DFT (r2SCAN) run on La3Pd3Au2 (P-62m), Au-197 Mossbauer data finished: electric quadrupole splitting at the gold nucleus = 3.08 mm/s, electric field gradient (EFG) Vzz at gold nuclei = 29.0 ×10²¹ V/m², asymmetry parameter of the electric field gradient at Au = 0.00
r2SCAN+rVV10 run on La6IrPt2Br3 (C2/m), Ir-193 Mossbauer data finished: electric quadrupole splitting at the iridium nucleus = -3.65 mm/s, electric field gradient (EFG) Vzz at iridium nuclei = -22.3 ×10²¹ V/m², asymmetry parameter of the electric field gradient at Ir = 0.62
DFT (r2SCAN) run on CeFeRhSi2 (I-4m2), Fe-57 Mossbauer data finished: electric quadrupole splitting at the iron nucleus = 0.12 mm/s, electric field gradient (EFG) Vzz at iron nuclei = 0.69 ×10²¹ V/m², asymmetry parameter of the electric field gradient at Fe = 0.38, spin magnetization integrated over the Fe atomic sphere = 1.48 μB
DFT (r2SCAN) run on La6Ir2PtN (P21/c), Ir-193 Mossbauer data finished: electric quadrupole splitting at the iridium nucleus = 3.87 mm/s, electric field gradient (EFG) Vzz at iridium nuclei = 24.7 ×10²¹ V/m², asymmetry parameter of the electric field gradient at Ir = 0.31
DFT (r2SCAN) run on Y4RuAu (C2/c), Au-197 Mossbauer data finished: electric quadrupole splitting at the gold nucleus = 1.77 mm/s, electric field gradient (EFG) Vzz at gold nuclei = 14.8 ×10²¹ V/m², asymmetry parameter of the electric field gradient at Au = 0.90
r2SCAN+rVV10 run on Rb4AuBr7 (C2/m), 197Au Mössbauer spectrum finished: electric quadrupole splitting at the gold nucleus = -2.74 mm/s, electric field gradient (EFG) Vzz at gold nuclei = -25.7 ×10²¹ V/m², asymmetry parameter of the electric field gradient at Au = 0.15
DFT (r2SCAN) run on Sm3IrO7 (Pm), Ir-193 Mossbauer data finished: electric quadrupole splitting at the iridium nucleus = 4.72 mm/s, electric field gradient (EFG) Vzz at iridium nuclei = 27.7 ×10²¹ V/m², asymmetry parameter of the electric field gradient at Ir = 0.82
DFT (r2SCAN) run on Y2Au6Al (P-3m1), Au-197 Mossbauer data finished: electric quadrupole splitting at the gold nucleus = -0.58 mm/s, electric field gradient (EFG) Vzz at gold nuclei = -4.95 ×10²¹ V/m², asymmetry parameter of the electric field gradient at Au = 0.83
DFT (r2SCAN) run on YIrGa2 (Cmcm), Ir-193 Mossbauer data finished: electric quadrupole splitting at the iridium nucleus = 1.92 mm/s, electric field gradient (EFG) Vzz at iridium nuclei = 11.6 ×10²¹ V/m², asymmetry parameter of the electric field gradient at Ir = 0.68
r2SCAN+rVV10 run on Ta2IrSe6 (C2/m), 193Ir Mössbauer spectrum finished: electric quadrupole splitting at the iridium nucleus = 1.33 mm/s, electric field gradient (EFG) Vzz at iridium nuclei = 8.36 ×10²¹ V/m², asymmetry parameter of the electric field gradient at Ir = 0.45
DFT (r2SCAN) run on LiSr3AuO6 (R-3c), Au-197 Mossbauer data finished: electric quadrupole splitting at the gold nucleus = -0.14 mm/s, electric field gradient (EFG) Vzz at gold nuclei = -1.32 ×10²¹ V/m², asymmetry parameter of the electric field gradient at Au = 0.00
DFT (r2SCAN) run on V3NiAu (I4mm), Au-197 Mossbauer data finished: electric quadrupole splitting at the gold nucleus = -1.23 mm/s, electric field gradient (EFG) Vzz at gold nuclei = -11.6 ×10²¹ V/m², asymmetry parameter of the electric field gradient at Au = 0.03
DFT (r2SCAN) run on ZnAu2O4 (I41/amd), 197Au Mössbauer spectrum finished: electric quadrupole splitting at the gold nucleus = -1.05 mm/s, electric field gradient (EFG) Vzz at gold nuclei = -9.91 ×10²¹ V/m², asymmetry parameter of the electric field gradient at Au = 0.11
DFT (r2SCAN) run on Y2ScPtAu2In3 (Amm2), Au-197 Mossbauer data finished: electric quadrupole splitting at the gold nucleus = 2.83 mm/s, electric field gradient (EFG) Vzz at gold nuclei = 26.5 ×10²¹ V/m², asymmetry parameter of the electric field gradient at Au = 0.20
DFT (r2SCAN) run on Au2GeBi (R-3m), 197Au Mössbauer spectrum finished: electric quadrupole splitting at the gold nucleus = 0.18 mm/s, electric field gradient (EFG) Vzz at gold nuclei = 1.65 ×10²¹ V/m², asymmetry parameter of the electric field gradient at Au = 0.00
DFT (r2SCAN) run on Y4Ir2In5 (P2/m), 193Ir Mössbauer spectrum finished: electric quadrupole splitting at the iridium nucleus = 5.01 mm/s, electric field gradient (EFG) Vzz at iridium nuclei = 32.3 ×10²¹ V/m², asymmetry parameter of the electric field gradient at Ir = 0.21